Simulation summary

Task: estimate the one-shot HSE06 on r2SCAN+rVV10 orbitals and geometries result for a freestanding anatase (I41/amd) TiO2 (110) slab with 6 cation layers (bare) (remark: not checked against measurements; these methods wrongly put other TiO2 phases below rutile).
Answer: energy relative to the bulk rutile (P42/mnm) phase 522.9 meV per cation and energy of the crystal that it was cut from relative to the bulk rutile (P42/mnm) phase -90.5 meV per cation